Rb$_{2}$CaBe$_{2}$S$_{4}$ in C2/m / r²SCAN / occupation n_4p per Rb atom: 6.0 / VBM-referenced center of mass of the occupied Rb 4p partial DOS: -10.76 eV / occupation n_3p per S atom: 5.0 / VBM-referenced center of mass of the occupied S 3p partial DOS: -1.97 eV
CuMg$_{2}$Co$_{3}$O$_{8}$ in R3m / r²SCAN+U / basal-plane hole effective mass: 5.3 m_0 / m*$_{h}$,∥c: 6.8 m_0
KNaYF$_{5}$ in C2/c / r²SCAN / effective mass of electrons at an angle of 16° to the crystallographic c axis: 0.61 m_0 / conduction-band effective mass along b: 0.64 m_0 / m$_{e}$* at 16° from the (100) plane normal: 0.66 m_0
Hf$_{3}$Co$_{6}$Al$_{2}$ in Im$\bar{3}$m / r²SCAN / magnetization M: 0.41 μB per atom
C$_{32}$H$_{30}$O$_{8}$S$_{2}$ in P$\bar{1}$ / r²SCAN+rVV10 / occupation n_2p per C atom: 2.7 / VBM-referenced center of mass of the occupied C 2p partial DOS: -5.97 eV / occupation n_1s per H atom: 0.6 / VBM-referenced center of mass of the occupied H 1s partial DOS: -6.81 eV / occupation n_2p per O atom: 4.6 / VBM-referenced center of mass of the occupied O 2p partial DOS: -5.65 eV
C$_{14}$H$_{12}$F$_{2}$N$_{4}$O$_{4}$ in Cc / r²SCAN+rVV10 shifted to the HSE06 gap / RI (long-wavelength limit): 1.72 / high-frequency dielectric constant: 2.94 / refractive index at a wavelength of 589 nm: 1.76 / long-wavelength Δn: 0.237 / birefringence Δn at 589 nm: 0.264 / Abbe's number: 24
Cu2MgO4 in I41/a / r²SCAN / occupation n_3d per Cu atom: 9.0 / VBM-referenced center of mass of the occupied Cu 3d partial DOS: -3.01 eV / occupation n_2p per O atom: 5.0 / VBM-referenced center of mass of the occupied O 2p partial DOS: -2.77 eV
MgIrGe$_{2}$ in Cmcm / r²SCAN / interband ε$_{2}$ averaged over 800–2500 nm: 25
K$_{3}$PaNb$_{2}$O$_{9}$ in P$\bar{3}$m1 / r²SCAN+SOC / hole-band spin splitting: 0.00 meV / valence-band spin-splitting strength α$_{v}$: 0.00 eV Å / energy separation of the spin-split conduction bands: 0.00 meV / linear spin-splitting coefficient of the conduction band: 0.00 eV Å
Sr$_{2}$Ag$_{3}$InSn$_{4}$ in P$\bar{4}$m2 / r²SCAN / N(E$_{F}$) with SOC: 0.24 per eV per atom
HfTiFeIr in F$\bar{4}$3m / r²SCAN / ε″ (interband, 0.5 eV): 48 / ε″ (interband, 0.75 eV): 36 / ε″ (interband, 1 eV): 37 / ε″ (interband, 1.25 eV): 36 / ε″ (interband, 1.5 eV): 30 / ε″ (interband, 2 eV): 24
CaMnIrGe$_{2}$ in I$\bar{4}$m2 / r²SCAN / logarithmic volume derivative of the magnetic moment: 0.64 / inverse volume compressibility: 102 GPa
CdScNpO$_{6}$ in P$\bar{3}$1c / r²SCAN shifted to the HSE06 gap+SOC / RI (long-wavelength limit): 2.17 / high-frequency dielectric constant: 4.72 / refractive index at a wavelength of 589 nm: 2.28 / long-wavelength Δn: 0.190 / birefringence Δn at 589 nm: 0.217 / direct absorption edge (α = 1 μm⁻¹): 2.73 eV
KSmP2S6 in P21 / HSE (remark: 4f levels left out) / computed smallest valence-to-conduction band separation at the same k-point: 3.61 eV
TiAl3-type TaPd$_{3}$ / r²SCAN / Ta 5d projected DOS at the Fermi level (states/eV per Ta atom): 0.62 / Pd 4d projected DOS at the Fermi level (states/eV per Pd atom): 0.12
Zn5TeSe4 in I-4m2 / r²SCAN / n-type DOS effective mass: 0.13 m_0 / 300 K effective density of conduction-band states N$_{C}$: 1.1e+18 cm⁻³ / CB1–CB2 separation: 1.34 eV / m$_{h}$: 0.61 m_0 / m$_{dh}$*: 2.0 m_0 / effective density of states at the valence band edge at 300 K: 7.1e+19 cm⁻³
Rb$_{3}$Cu$_{5}$O$_{4}$ in P2$_{1}$/c / r²SCAN / hull distance: 0.0 meV atom⁻¹ / atomization energy per atom: 3.69 eV/atom / ρ: 4.25 g/cc
VPt$_{9}$In$_{2}$ in P4/mmm / r²SCAN / largest local spin moment inside an integration sphere: 1.31 μ_B
Y5IrTe4 in I4/mmm / r²SCAN+rVV10 / occupation n_5p per Te atom: 4.5 / tellurium 5p band centre (filled states only, Fermi level at zero): -4.11 eV
Ti$_{6}$ZnGe$_{3}$ in Cmcm / r²SCAN / enthalpy of formation: -0.57 eV/atom
Hf$_{2}$NiPdSn$_{2}$ in Pm / r²SCAN / computed E$_{g}$^dir (with SOC): 0.36 eV
HfCoNiGa in F$\bar{4}$3m / r²SCAN / elastic stiffness C11: 247 GPa / elastic stiffness C12: 132 GPa / elastic stiffness C44: 108 GPa
CdNiF5 in C2/c / r²SCAN+U / cell volume per atom: 13.2 Å³ per atom
Nb2WMn in Fm-3m / r²SCAN / ε″ (interband, 3 eV): 17 / ε″ (interband, 5 eV): 16